isotropic Eliashberg theory in r²SCAN gives GaSnO$_{2}$ (R$\bar{3}$m) a T$_{c}$ obtained from the isotropic Eliashberg equations with the r²SCAN functional of 0.1 K.